Simulation summary

a Ti monomer at a close-packed step on Nb(110) was studied in transition-state theory on PBEsol (remark: the same calculation in r2SCAN+rVV10 missed its lab check on barriers; functionals disagree on its spin), where its terrace diffusion hop rate per path at 25 °C equals 4.8e+09 s⁻¹, its terrace diffusion hop rate per path at 100 °C equals 1.5e+10 s⁻¹ and its terrace diffusion hop rate per path at 250 °C equals 5.8e+10 s⁻¹. Within transition-state theory on r2SCAN+rVV10, the Ir monomer at an A step (square microfacet) on Au(111) (remark: this method missed its lab check on barriers; the adatom is metastable, as it's lower once it enters or rearranges the surface; the prefactor is assumed, and may be tenfold off) is found to have a terrace diffusion hop rate per path at 25 °C of 2e+09 s⁻¹, a terrace diffusion hop rate per path at 100 °C of 8.7e+09 s⁻¹, a terrace diffusion hop rate per path at 250 °C of 4.7e+10 s⁻¹ and a terrace diffusion hop rate per path at 400 °C of 1.2e+11 s⁻¹. Within transition-state theory on PBEsol with r2SCAN+rVV10's prefactor, the Nb monomer at an A step (square microfacet) on Re(0001) (remark: the same calculation in r2SCAN+rVV10 missed its lab check on barriers) is found to have a terrace diffusion hop rate per path at 25 °C of 7e+06 s⁻¹, a terrace diffusion hop rate per path at 100 °C of 9.2e+07 s⁻¹, a terrace diffusion hop rate per path at 250 °C of 1.7e+09 s⁻¹ and a terrace diffusion hop rate per path at 400 °C of 8.7e+09 s⁻¹. Within transition-state theory on r2SCAN+rVV10 with RPBE's prefactor, the Nb monomer at an A step (square microfacet) on Ni(111) (remark: this method missed its lab check on barriers; the adatom is metastable, as it's lower once it enters or rearranges the surface; only a scale, as the barrier is under 3 kT) is found to have a terrace diffusion hop rate per path at 25 °C of 4.3e+11 s⁻¹, a terrace diffusion hop rate per path at 100 °C of 6.4e+11 s⁻¹, a terrace diffusion hop rate per path at 250 °C of 9.9e+11 s⁻¹ and a terrace diffusion hop rate per path at 400 °C of 1.3e+12 s⁻¹. Within transition-state theory on r2SCAN+rVV10 with PBEsol's prefactor, the Pt monomer at an A step (square microfacet) on Zr(0001) (remark: this method missed its lab check on barriers; the slab's magnetism may be an artefact) is found to have a terrace diffusion hop rate per path at 25 °C of 1.3e+06 s⁻¹, a terrace diffusion hop rate per path at 100 °C of 2.4e+07 s⁻¹, a terrace diffusion hop rate per path at 250 °C of 6.3e+08 s⁻¹ and a terrace diffusion hop rate per path at 400 °C of 3.9e+09 s⁻¹. a single Bi adatom at an A step (with a square microfacet) of Hf(0001) was studied in transition-state theory on RPBE with PBEsol's prefactor (remark: the same calculation in r2SCAN+rVV10 missed its lab check on barriers; the slab's magnetism may be an artefact), where its terrace diffusion hop rate per path at 25 °C equals 1.5e+10 s⁻¹ and its terrace diffusion hop rate per path at 100 °C equals 3.5e+10 s⁻¹. Within transition-state theory on PBEsol with r2SCAN+rVV10's prefactor, a Pd monomer at a close-packed step on Pt(100) (remark: the same calculation in r2SCAN+rVV10 missed its lab check on barriers) is found to have a terrace diffusion hop rate per path at 25 °C of 0.00095 s⁻¹, a terrace diffusion hop rate per path at 100 °C of 1.2 s⁻¹, a terrace diffusion hop rate per path at 250 °C of 4200 s⁻¹ and a terrace diffusion hop rate per path at 400 °C of 380000 s⁻¹. a Mg monomer at a close-packed step on Ag(100) was studied in transition-state theory on PBEsol with r2SCAN+rVV10's prefactor (remark: the same calculation in r2SCAN+rVV10 missed its lab check on barriers), where its terrace diffusion hop rate per path at 25 °C equals 1.1e+06 s⁻¹, its terrace diffusion hop rate per path at 100 °C equals 2.4e+07 s⁻¹, its terrace diffusion hop rate per path at 250 °C equals 7.9e+08 s⁻¹ and its terrace diffusion hop rate per path at 400 °C equals 5.5e+09 s⁻¹.